hexagonal ordered MoSe0.5S1.5(0001) (P-6m2), terminated by S over Mo, S and Se, from the bulk band edges | r2SCAN+rVV10 | electron affinity 4.58 eV
rhombohedral ZnCoF6(10-11) (R-3), terminated by a half layer of Zn over F, from the bulk band edges | r2SCAN+U | electron affinity 8.30 eV
orthorhombic manganese(II) tetraborate (MnB4O7) (Cmcm), (010) slab, terminated by O over 2 B, Mn, 4 O and 2 O, from the bulk band edges | DFT-HSE06 | electron affinity 0.30 eV
monoclinic Rb4P2S6·6H2O(010) (P21/c), terminated by RbO over SH2, from the bulk band edges | DFT-r2SCAN | electron affinity 1.26 eV
orthorhombic SmTiO3(001) (Pnma), terminated by 2 O over O, from the bulk band edges | r2SCAN+U (remark: 4f levels left out) | electron affinity 2.22 eV
monoclinic GaAlS3(010) (Cc), terminated by GaAlS3 over GaAlS3, from the bulk band edges | DFT-HSE06 | electron affinity 3.49 eV
orthorhombic lanthanum gallium oxide(001) (Pnma), terminated by 2 O over O, from the bulk band edges | DFT-HSE06 | electron affinity 1.79 eV
SbAs3Se6 (P21/m), (001) surface, ending in Se over AsSe, from the bulk band edges | r2SCAN+rVV10 | electron affinity 4.38 eV
monoclinic CaN2F2(001) (C2/m), terminated by F over Ca, from the bulk band edges | r2SCAN+rVV10 | electron affinity 2.58 eV
rhombohedral CdAlSbTe(11-20) (R3m), terminated by CdAlSbTe over CdAlSbTe, from the bulk band edges | DFT-HSE06 | electron affinity 3.59 eV
orthorhombic Zn2Ni11O13(011) (Immm), terminated by a half layer of O over Zn, O, Ni, O, Ni, O, Ni, O and Ni, from the bulk band edges | r2SCAN+U | electron affinity 2.34 eV
monoclinic disilver carbonate (Ag2CO3) (P21/m), (11-1) slab, terminated by AgO over C, from the bulk band edges | DFT-r2SCAN | electron affinity 4.44 eV
SrTi2O5 (Cmcm), (010) surface, ending in 2 O over Sr, from the bulk band edges | DFT-r2SCAN | electron affinity 3.29 eV
rhombohedral K2Sn(NH2)6(0001) (R-3), terminated by K over 3 H, from the bulk band edges | DFT-r2SCAN | electron affinity 1.42 eV
SrSe2F10 (C2/c), (100) surface, ending in F over F and Se, from the bulk band edges | DFT-HSE06 | electron affinity 2.66 eV
monoclinic BaLaAlTe4(001) (P21/m), terminated by Ba over Te, from the bulk band edges | r2SCAN+rVV10 | electron affinity 2.17 eV
cubic strontium titanium oxide(100), terminated by a half layer of TiO2 over SrO, from the bulk band edges | DFT-HSE06 | electron affinity 3.13 eV; vs experimental value: SrTiO3 (Pm-3m): electron affinity 3.9 eV
luzonite-type In0.75Ga0.25As(100) (P-43m), terminated by a half layer of In over 2 As, from the bulk band edges | r2SCAN+rVV10 | electron affinity 4.43 eV
hexagonal K6HgSe4(11-20) (P63mc), terminated by K over KSe, from the bulk band edges | r2SCAN+rVV10 | electron affinity 1.41 eV
rhombohedral zinc monoselenide (ZnSe) (R3m), (11-20) slab, terminated by ZnSe over ZnSe, from the bulk band edges | DFT-r2SCAN | electron affinity 4.05 eV; vs experimental value: ZnSe (cubic, F-43m): electron affinity 4.09 eV
rhombohedral ordered Hf0.5Ti0.5F3(01-12) (R-3m), terminated by F over HfTiF4, from the bulk band edges | r2SCAN+U | electron affinity 2.32 eV
orthorhombic CaLaCuSe2S(130) (Cmcm), terminated by Cu over CaS, from the bulk band edges | DFT-r2SCAN | electron affinity 2.97 eV
rhombohedral Ba3Sc4O9(01-12) (R-3m), terminated by a half layer of BaO over O, from the bulk band edges | DFT-HSE06 | electron affinity 0.06 eV
CrVMo2O6 (R3), (11-20) surface, ending in O over O and O, from the bulk band edges | r2SCAN+U | electron affinity 3.71 eV